{"compound": "gas-phase conversion of Ru(dmbd)(CO)2 into RuH(dmbd)(SH)(CO)2 through oxidative addition of H2S", "system": "dmbd: 2,3-dimethylbutadiene", "method": "transition-state theory with Eckart tunneling on ωB97M-V//ωB97X-D3(BJ)", "remark": "this method missed its lab check on rates; overstated, as the saddle lies below the reactants; may be far slower at low pressure", "log10 k at 100 °C (high-pressure limit, k in cm³ molecule⁻¹ s⁻¹)": -9.9, "log10 k at 200 °C (high-pressure limit, k in cm³ molecule⁻¹ s⁻¹)": -10.6, "log10 k at 300 °C (high-pressure limit, k in cm³ molecule⁻¹ s⁻¹)": -11.2, "log10 k at 400 °C (high-pressure limit, k in cm³ molecule⁻¹ s⁻¹)": -11.6}
{"compound": "gas-phase insertion TaH3Cp2 + SiCl2 → TaH2(SiHCl2)Cp2", "method": "transition-state theory with Eckart tunneling on r2SCAN-D4//ωB97X-D3(BJ)", "remark": "the same calculation in ωB97M-V missed its lab check on rates; overstated, as the saddle lies below the reactants; may be far slower at low pressure", "log10 k at 100 °C (high-pressure limit, k in cm³ molecule⁻¹ s⁻¹)": -9.6, "log10 k at 200 °C (high-pressure limit, k in cm³ molecule⁻¹ s⁻¹)": -9.6, "log10 k at 300 °C (high-pressure limit, k in cm³ molecule⁻¹ s⁻¹)": -10.0, "log10 k at 400 °C (high-pressure limit, k in cm³ molecule⁻¹ s⁻¹)": -10.7}
{"compound": "the gas-phase abstraction Al(CH3)3 + NH2 → Al(CH2)(CH3)2 + NH3", "method": "transition-state theory with Eckart tunneling on PBE0-D3(BJ)//ωB97X-D3(BJ)", "remark": "overstated, as the saddle lies below the reactants", "log10 k at 100 °C (high-pressure limit, k in cm³ molecule⁻¹ s⁻¹)": -9.2, "log10 k at 200 °C (high-pressure limit, k in cm³ molecule⁻¹ s⁻¹)": -9.4, "log10 k at 300 °C (high-pressure limit, k in cm³ molecule⁻¹ s⁻¹)": -9.7, "log10 k at 400 °C (high-pressure limit, k in cm³ molecule⁻¹ s⁻¹)": -10.1}
{"compound": "the gas-phase abstraction Co(Me-amd)2 + H → Co(CH3NC(CH2)NCH3)(Me-amd) + H2", "system": "Me-amd: N,N'-dimethylacetamidinate", "method": "transition-state theory with Eckart tunneling on PW6B95-D3(BJ)//ωB97X-D3(BJ)", "remark": "not checked against measurements", "log10 k at 100 °C (high-pressure limit, k in cm³ molecule⁻¹ s⁻¹)": -14.0, "log10 k at 200 °C (high-pressure limit, k in cm³ molecule⁻¹ s⁻¹)": -13.4, "log10 k at 300 °C (high-pressure limit, k in cm³ molecule⁻¹ s⁻¹)": -12.9, "log10 k at 400 °C (high-pressure limit, k in cm³ molecule⁻¹ s⁻¹)": -12.5}
{"compound": "gas-phase proton-transfer reaction Ta(OH)F4 + H2O → Ta(OH)2F3 + HF", "method": "transition-state theory with Eckart tunneling on r2SCAN-D4//ωB97X-D3(BJ)", "remark": "the same calculation in ωB97M-V missed its lab check on rates", "log10 k at 100 °C (high-pressure limit, k in cm³ molecule⁻¹ s⁻¹)": -15.4, "log10 k at 200 °C (high-pressure limit, k in cm³ molecule⁻¹ s⁻¹)": -14.9, "log10 k at 300 °C (high-pressure limit, k in cm³ molecule⁻¹ s⁻¹)": -14.6, "log10 k at 400 °C (high-pressure limit, k in cm³ molecule⁻¹ s⁻¹)": -14.4}
{"compound": "gas-phase proton-transfer reaction GeCl(OH)3 + H2O → Ge(OH)4 + HCl", "method": "transition-state theory with Eckart tunneling on PW6B95-D3(BJ)//ωB97X-D3(BJ)", "remark": "the same calculation in ωB97M-V missed its lab check on rates", "log10 k at 100 °C (high-pressure limit, k in cm³ molecule⁻¹ s⁻¹)": -21.5, "log10 k at 200 °C (high-pressure limit, k in cm³ molecule⁻¹ s⁻¹)": -20.1, "log10 k at 300 °C (high-pressure limit, k in cm³ molecule⁻¹ s⁻¹)": -19.2, "log10 k at 400 °C (high-pressure limit, k in cm³ molecule⁻¹ s⁻¹)": -18.5}
{"compound": "gas-phase oxygen transfer MoCp(CO)(NO) + N2O → MoOCp(CO)(NO) + N2", "method": "transition-state theory with Eckart tunneling on r2SCAN-D4//ωB97X-D3(BJ) (ωB97X-V for some structures)", "remark": "the same calculation in ωB97M-V missed its lab check on rates; overstated, as the saddle lies below the reactants; a far lower saddle may exist", "log10 k at 100 °C (high-pressure limit, k in cm³ molecule⁻¹ s⁻¹)": -10.9, "log10 k at 200 °C (high-pressure limit, k in cm³ molecule⁻¹ s⁻¹)": -11.6, "log10 k at 300 °C (high-pressure limit, k in cm³ molecule⁻¹ s⁻¹)": -12.0, "log10 k at 400 °C (high-pressure limit, k in cm³ molecule⁻¹ s⁻¹)": -12.2}
{"compound": "gas-phase proton-transfer reaction Nb(NH2)2Cl3 + NH3 → Nb(NH2)3Cl2 + HCl", "method": "transition-state theory with Eckart tunneling on PW6B95-D3(BJ)//ωB97X-D3(BJ)", "remark": "the same calculation in ωB97M-V missed its lab check on rates", "log10 k at 100 °C (high-pressure limit, k in cm³ molecule⁻¹ s⁻¹)": -19.5, "log10 k at 200 °C (high-pressure limit, k in cm³ molecule⁻¹ s⁻¹)": -18.3, "log10 k at 300 °C (high-pressure limit, k in cm³ molecule⁻¹ s⁻¹)": -17.5, "log10 k at 400 °C (high-pressure limit, k in cm³ molecule⁻¹ s⁻¹)": -16.9}
{"compound": "gas-phase proton-transfer reaction TaBr3I2 + HI → TaBr2I3 + HBr", "method": "transition-state theory with Eckart tunneling on r2SCAN-D4//ωB97X-D3(BJ)", "remark": "the same calculation in ωB97M-V missed its lab check on rates", "log10 k at 100 °C (high-pressure limit, k in cm³ molecule⁻¹ s⁻¹)": -16.5, "log10 k at 200 °C (high-pressure limit, k in cm³ molecule⁻¹ s⁻¹)": -16.0, "log10 k at 300 °C (high-pressure limit, k in cm³ molecule⁻¹ s⁻¹)": -15.6, "log10 k at 400 °C (high-pressure limit, k in cm³ molecule⁻¹ s⁻¹)": -15.3}
{"compound": "gas-phase ligand metathesis Sb(N(CH3)2)3 + Si2H6 → SbH(N(CH3)2)2 + CH3N(CH3)SiH2SiH3", "method": "transition-state theory with Eckart tunneling on ωB97M-V//ωB97X-D3(BJ)", "remark": "not checked against measurements", "log10 k at 100 °C (high-pressure limit, k in cm³ molecule⁻¹ s⁻¹)": -23.6, "log10 k at 200 °C (high-pressure limit, k in cm³ molecule⁻¹ s⁻¹)": -21.9, "log10 k at 300 °C (high-pressure limit, k in cm³ molecule⁻¹ s⁻¹)": -20.7, "log10 k at 400 °C (high-pressure limit, k in cm³ molecule⁻¹ s⁻¹)": -19.9}
{"compound": "gas-phase proton-transfer reaction Pt(CH3)2(CO)2 + CH3CH2OH → Pt(CH3CH2O)(CH3)(CO)2 + CH4", "method": "transition-state theory with Eckart tunneling on ωB97M-V//ωB97X-D3(BJ)", "remark": "this method missed its lab check on rates", "log10 k at 100 °C (high-pressure limit, k in cm³ molecule⁻¹ s⁻¹)": -37.8, "log10 k at 200 °C (high-pressure limit, k in cm³ molecule⁻¹ s⁻¹)": -33.2, "log10 k at 300 °C (high-pressure limit, k in cm³ molecule⁻¹ s⁻¹)": -30.1, "log10 k at 400 °C (high-pressure limit, k in cm³ molecule⁻¹ s⁻¹)": -27.8}
{"compound": "gas-phase ligand exchange Mo(N(CH3)2)4 + SiH2I2 → Mo(N(CH3)2)3I + SiH2IN(CH3)2", "method": "transition-state theory with Eckart tunneling on PW6B95-D3(BJ)//ωB97X-D3(BJ)", "remark": "not checked against measurements; part of the path wasn't followed, so the barrier may be higher; one step's saddle wasn't found in DFT; overstated, as the saddle lies below the reactants", "log10 k at 100 °C (high-pressure limit, k in cm³ molecule⁻¹ s⁻¹)": -18.1, "log10 k at 200 °C (high-pressure limit, k in cm³ molecule⁻¹ s⁻¹)": -17.9, "log10 k at 300 °C (high-pressure limit, k in cm³ molecule⁻¹ s⁻¹)": -17.7, "log10 k at 400 °C (high-pressure limit, k in cm³ molecule⁻¹ s⁻¹)": -17.5}
{"compound": "oxidative addition RhCl(CO)(g) + HBr(g) → RhHBrCl(CO)(g)", "method": "transition-state theory with Eckart tunneling on ωB97M-V//ωB97X-D3(BJ)", "remark": "this method missed its lab check on rates; needs a change of spin, so may be far slower; may be far slower at low pressure; a path in another spin may be far faster", "base-10 logarithm of the bimolecular rate constant in cm³ molecule⁻¹ s⁻¹ for the triplet path at 100 °C in the high-pressure limit": -15.1, "base-10 logarithm of the bimolecular rate constant in cm³ molecule⁻¹ s⁻¹ for the triplet path at 200 °C in the high-pressure limit": -14.4, "base-10 logarithm of the bimolecular rate constant in cm³ molecule⁻¹ s⁻¹ for the triplet path at 300 °C in the high-pressure limit": -13.9, "base-10 logarithm of the bimolecular rate constant in cm³ molecule⁻¹ s⁻¹ for the triplet path at 400 °C in the high-pressure limit": -13.5}
{"compound": "gas-phase proton-transfer reaction TiBr2I2 + HI → TiBrI3 + HBr", "method": "transition-state theory with Eckart tunneling on PW6B95-D3(BJ)//ωB97X-D3(BJ)", "remark": "the same calculation in ωB97M-V missed its lab check on rates", "log10 k at 100 °C (high-pressure limit, k in cm³ molecule⁻¹ s⁻¹)": -20.9, "log10 k at 200 °C (high-pressure limit, k in cm³ molecule⁻¹ s⁻¹)": -19.2, "log10 k at 300 °C (high-pressure limit, k in cm³ molecule⁻¹ s⁻¹)": -18.1, "log10 k at 400 °C (high-pressure limit, k in cm³ molecule⁻¹ s⁻¹)": -17.3}
{"compound": "the gas-phase protolysis Pt(CH3)(NH2)2Cp + NH3 → Pt(NH2)3Cp + CH4", "method": "transition-state theory with Eckart tunneling on PW6B95-D3(BJ)//ωB97X-D3(BJ)", "remark": "the same calculation in ωB97M-V missed its lab check on rates", "log10 k at 100 °C (high-pressure limit, k in cm³ molecule⁻¹ s⁻¹)": -38.5, "log10 k at 200 °C (high-pressure limit, k in cm³ molecule⁻¹ s⁻¹)": -33.4, "log10 k at 300 °C (high-pressure limit, k in cm³ molecule⁻¹ s⁻¹)": -30.0, "log10 k at 400 °C (high-pressure limit, k in cm³ molecule⁻¹ s⁻¹)": -27.5}
{"compound": "gas-phase ligand-exchange reaction MoO2F2 + BCl3 → MoO2ClF + BCl2F", "method": "transition-state theory with Eckart tunneling on PBE0-D3(BJ)//ωB97X-D3(BJ)", "remark": "not checked against measurements", "log10 k at 100 °C (high-pressure limit, k in cm³ molecule⁻¹ s⁻¹)": -17.0, "log10 k at 200 °C (high-pressure limit, k in cm³ molecule⁻¹ s⁻¹)": -16.4, "log10 k at 300 °C (high-pressure limit, k in cm³ molecule⁻¹ s⁻¹)": -16.1, "log10 k at 400 °C (high-pressure limit, k in cm³ molecule⁻¹ s⁻¹)": -15.8}
{"compound": "Al(CH3CH)(C2H5)2 + OH abstraction channel of the gas-phase O + Al(C2H5)3 reaction", "method": "transition-state theory with Eckart tunneling on r2SCAN-D4//ωB97X-D3(BJ)", "remark": "in ωB97M-V at 300 °C it's limited by collisions, so only an upper bound; overstated, as the saddle lies below the reactants; the pair may be trapped as a complex", "log10 k at 100 °C (high-pressure limit, k in cm³ molecule⁻¹ s⁻¹)": -9.2, "log10 k at 200 °C (high-pressure limit, k in cm³ molecule⁻¹ s⁻¹)": -9.2, "log10 k at 300 °C (high-pressure limit, k in cm³ molecule⁻¹ s⁻¹)": -9.1, "log10 k at 400 °C (high-pressure limit, k in cm³ molecule⁻¹ s⁻¹)": -9.1}
{"compound": "gas-phase reaction Ir(acac)(COD) + CH3OH → IrH(CH3O)(acac)(COD)", "system": "acac: acetylacetonate, cod: 1,5-cyclooctadiene", "method": "transition-state theory with Eckart tunneling on PW6B95-D3(BJ)//ωB97X-D3(BJ)", "remark": "the same calculation in ωB97M-V missed its lab check on rates; may be far slower at low pressure", "log10 k at 100 °C (high-pressure limit, k in cm³ molecule⁻¹ s⁻¹)": -34.2, "log10 k at 200 °C (high-pressure limit, k in cm³ molecule⁻¹ s⁻¹)": -30.2, "log10 k at 300 °C (high-pressure limit, k in cm³ molecule⁻¹ s⁻¹)": -27.5, "log10 k at 400 °C (high-pressure limit, k in cm³ molecule⁻¹ s⁻¹)": -25.6}
{"compound": "the gas-phase protolysis Al(C2H5)2(OH) + H2O → Al(C2H5)(OH)2 + C2H6", "method": "transition-state theory with Eckart tunneling on PW6B95-D3(BJ)//ωB97X-D3(BJ)", "remark": "the same calculation in ωB97M-V missed its lab check on rates; overstated, as the saddle lies below the reactants", "log10 k at 100 °C (high-pressure limit, k in cm³ molecule⁻¹ s⁻¹)": -12.9, "log10 k at 200 °C (high-pressure limit, k in cm³ molecule⁻¹ s⁻¹)": -13.0, "log10 k at 300 °C (high-pressure limit, k in cm³ molecule⁻¹ s⁻¹)": -13.1, "log10 k at 400 °C (high-pressure limit, k in cm³ molecule⁻¹ s⁻¹)": -13.1}
{"compound": "gas-phase ligand exchange SiH2I2 + Si(CH3)3(N(CH3)2) → SiH2IN(CH3)2 + SiI(CH3)3", "method": "transition-state theory with Eckart tunneling on ωB97M-V//ωB97X-D3(BJ)", "remark": "not checked against measurements", "log10 k at 100 °C (high-pressure limit, k in cm³ molecule⁻¹ s⁻¹)": -30.2, "log10 k at 200 °C (high-pressure limit, k in cm³ molecule⁻¹ s⁻¹)": -27.4, "log10 k at 300 °C (high-pressure limit, k in cm³ molecule⁻¹ s⁻¹)": -25.6, "log10 k at 400 °C (high-pressure limit, k in cm³ molecule⁻¹ s⁻¹)": -24.3}
{"compound": "gas-phase ligand-exchange reaction RhH(CO)4 + In(CH3)3 → Rh(CH3)(CO)4 + InH(CH3)2", "method": "transition-state theory with Eckart tunneling on PW6B95-D3(BJ)//ωB97X-D3(BJ)", "remark": "not checked against measurements; a far lower saddle may exist", "log10 k at 100 °C (high-pressure limit, k in cm³ molecule⁻¹ s⁻¹)": -38.3, "log10 k at 200 °C (high-pressure limit, k in cm³ molecule⁻¹ s⁻¹)": -33.5, "log10 k at 300 °C (high-pressure limit, k in cm³ molecule⁻¹ s⁻¹)": -30.3, "log10 k at 400 °C (high-pressure limit, k in cm³ molecule⁻¹ s⁻¹)": -28.1}
{"compound": "gas-phase ligand-exchange reaction SnH2(CH3)2 + SiH4 → SnH3(CH3) + SiH3CH3", "method": "transition-state theory with Eckart tunneling on PW6B95-D3(BJ)//ωB97X-D3(BJ)", "remark": "not checked against measurements", "log10 k at 100 °C (high-pressure limit, k in cm³ molecule⁻¹ s⁻¹)": -49.2, "log10 k at 200 °C (high-pressure limit, k in cm³ molecule⁻¹ s⁻¹)": -41.6, "log10 k at 300 °C (high-pressure limit, k in cm³ molecule⁻¹ s⁻¹)": -36.6, "log10 k at 400 °C (high-pressure limit, k in cm³ molecule⁻¹ s⁻¹)": -33.0}
{"compound": "gas-phase ligand-exchange reaction TaF5 + BBr3 → TaBrF4 + BBr2F", "method": "transition-state theory with Eckart tunneling on PW6B95-D3(BJ)//ωB97X-D3(BJ)", "remark": "not checked against measurements; part of the path wasn't followed, so the barrier may be higher; overstated, as the saddle lies below the reactants", "log10 k at 100 °C (high-pressure limit, k in cm³ molecule⁻¹ s⁻¹)": -14.2, "log10 k at 200 °C (high-pressure limit, k in cm³ molecule⁻¹ s⁻¹)": -14.3, "log10 k at 300 °C (high-pressure limit, k in cm³ molecule⁻¹ s⁻¹)": -14.4, "log10 k at 400 °C (high-pressure limit, k in cm³ molecule⁻¹ s⁻¹)": -14.4}
{"compound": "gas-phase protolysis MnCp2 + HBr → MnCpBr + CpH", "method": "transition-state theory with Eckart tunneling on r2SCAN-D4//ωB97X-D3(BJ)", "remark": "the same calculation in ωB97M-V missed its lab check on rates; a ground state's spin is unsure", "log10 k at 100 °C (high-pressure limit, k in cm³ molecule⁻¹ s⁻¹)": -13.1, "log10 k at 200 °C (high-pressure limit, k in cm³ molecule⁻¹ s⁻¹)": -13.1, "log10 k at 300 °C (high-pressure limit, k in cm³ molecule⁻¹ s⁻¹)": -13.1, "log10 k at 400 °C (high-pressure limit, k in cm³ molecule⁻¹ s⁻¹)": -13.0}
{"compound": "gas-phase protolysis Ru(CH3)Cp(CO)2 + HCl → Ru(CH3)Cl(CO)2 + CpH", "method": "transition-state theory with Eckart tunneling on PBE0-D3(BJ)//ωB97X-D3(BJ) (ωB97X-V for some structures)", "remark": "the same calculation in ωB97M-V missed its lab check on rates; part of the path wasn't followed, so the barrier may be higher", "log10 k at 100 °C (high-pressure limit, k in cm³ molecule⁻¹ s⁻¹)": -29.2, "log10 k at 200 °C (high-pressure limit, k in cm³ molecule⁻¹ s⁻¹)": -25.7, "log10 k at 300 °C (high-pressure limit, k in cm³ molecule⁻¹ s⁻¹)": -23.4, "log10 k at 400 °C (high-pressure limit, k in cm³ molecule⁻¹ s⁻¹)": -21.7}
{"compound": "gas-phase protolysis Nb(N(CH3)2)5 + CH3CH(CH3)OH → Nb(CH3CH(CH3)O)(N(CH3)2)4 + HN(CH3)2", "method": "transition-state theory with Eckart tunneling on PBE0-D3(BJ)//ωB97X-D3(BJ)", "remark": "the same calculation in ωB97M-V missed its lab check on rates; overstated, as the saddle lies below the reactants", "log10 k at 100 °C (high-pressure limit, k in cm³ molecule⁻¹ s⁻¹)": -15.7, "log10 k at 200 °C (high-pressure limit, k in cm³ molecule⁻¹ s⁻¹)": -16.0, "log10 k at 300 °C (high-pressure limit, k in cm³ molecule⁻¹ s⁻¹)": -16.1, "log10 k at 400 °C (high-pressure limit, k in cm³ molecule⁻¹ s⁻¹)": -16.2}
{"compound": "gas-phase reaction Hf(CH3)2Cp2 + SiH(NH2)3 → HfH(CH3)2Cp + Si(NH2)3(cyclo[CHCHCHCHCH])", "system": "second reactant: a molecular model of a hydride on nitride; surface modeled: silicon nitride", "method": "transition-state theory with Eckart tunneling on ωB97M-V//ωB97X-D3(BJ)", "remark": "not checked against measurements; another of the model's groups binds in the highest saddle, which may lie too low", "log10 k at 100 °C (high-pressure limit, k in cm³ molecule⁻¹ s⁻¹)": -37.2, "log10 k at 200 °C (high-pressure limit, k in cm³ molecule⁻¹ s⁻¹)": -32.9, "log10 k at 300 °C (high-pressure limit, k in cm³ molecule⁻¹ s⁻¹)": -30.1, "log10 k at 400 °C (high-pressure limit, k in cm³ molecule⁻¹ s⁻¹)": -28.1}
{"compound": "the gas-phase protolysis MoHCp(CO)3 + HCl → MoHCl(CO)3 + CpH", "method": "transition-state theory with Eckart tunneling on r2SCAN-D4//ωB97X-D3(BJ)", "remark": "the same calculation in ωB97M-V missed its lab check on rates", "log10 k at 100 °C (high-pressure limit, k in cm³ molecule⁻¹ s⁻¹)": -31.1, "log10 k at 200 °C (high-pressure limit, k in cm³ molecule⁻¹ s⁻¹)": -27.2, "log10 k at 300 °C (high-pressure limit, k in cm³ molecule⁻¹ s⁻¹)": -24.7, "log10 k at 400 °C (high-pressure limit, k in cm³ molecule⁻¹ s⁻¹)": -22.9}
{"compound": "gas-phase oxidative addition RhCp + HF → RhHCpF", "method": "transition-state theory with Eckart tunneling on r2SCAN-D4//ωB97X-D3(BJ)", "remark": "the same calculation in ωB97M-V missed its lab check on rates; needs a change of spin, so may be far slower; may be far slower at low pressure", "log10 of the HPL rate coefficient (cm³ molecule⁻¹ s⁻¹) on the singlet PES at 100 °C": -10.7, "log10 of the HPL rate coefficient (cm³ molecule⁻¹ s⁻¹) on the singlet PES at 200 °C": -11.1, "log10 of the HPL rate coefficient (cm³ molecule⁻¹ s⁻¹) on the singlet PES at 300 °C": -11.3, "log10 of the HPL rate coefficient (cm³ molecule⁻¹ s⁻¹) on the singlet PES at 400 °C": -11.5}
{"compound": "gas-phase reaction of Co(CH2CHCH2)(CO)3 with (CH3)2NNH2 to form Co(CH3N(CH3)NH)(CO)3 by proton transfer and CH3CHCH2 elimination", "method": "transition-state theory with Eckart tunneling on PW6B95-D3(BJ)//ωB97X-D3(BJ)", "remark": "the same calculation in ωB97M-V missed its lab check on rates", "log10 k at 100 °C (high-pressure limit, k in cm³ molecule⁻¹ s⁻¹)": -28.8, "log10 k at 200 °C (high-pressure limit, k in cm³ molecule⁻¹ s⁻¹)": -26.2, "log10 k at 300 °C (high-pressure limit, k in cm³ molecule⁻¹ s⁻¹)": -24.5, "log10 k at 400 °C (high-pressure limit, k in cm³ molecule⁻¹ s⁻¹)": -23.2}
{"compound": "oxidative addition Ir(CH2CHCH2)(CO)3(g) + CH3OH(g) → IrH(CH2CHCH2)(CH3O)(CO)3(g)", "method": "transition-state theory with Eckart tunneling on r2SCAN-D4//ωB97X-D3(BJ)", "remark": "the same calculation in ωB97M-V missed its lab check on rates; may be far slower at low pressure", "log10 k at 100 °C (high-pressure limit, k in cm³ molecule⁻¹ s⁻¹)": -37.7, "log10 k at 200 °C (high-pressure limit, k in cm³ molecule⁻¹ s⁻¹)": -32.8, "log10 k at 300 °C (high-pressure limit, k in cm³ molecule⁻¹ s⁻¹)": -29.6, "log10 k at 400 °C (high-pressure limit, k in cm³ molecule⁻¹ s⁻¹)": -27.2}
{"compound": "the gas-phase oxygen transfer Pt(acac)2 + N2O → PtO(acac)2 + N2", "system": "acac: acetylacetonate", "method": "transition-state theory with Eckart tunneling on ωB97M-V//ωB97X-D3(BJ)", "remark": "this method missed its lab check on rates; a far lower saddle may exist", "log10 k at 100 °C (high-pressure limit, k in cm³ molecule⁻¹ s⁻¹)": -39.2, "log10 k at 200 °C (high-pressure limit, k in cm³ molecule⁻¹ s⁻¹)": -33.5, "log10 k at 300 °C (high-pressure limit, k in cm³ molecule⁻¹ s⁻¹)": -29.8, "log10 k at 400 °C (high-pressure limit, k in cm³ molecule⁻¹ s⁻¹)": -27.1}